Computed values

an extra Cl atom in amorphous WSi2, mean over cells, without zero-point energy | r²SCAN (remark: not checked against measurements; the glass itself settled at a site, which makes this unsure; a site's energy may be too low, if the glass itself settled; a most stable site has a host atom moved to another place, and a lower one may have been missed; a learned potential made the glass) | solution energy at the most stable site (per atom, from Cl2 gas) 0.71 eV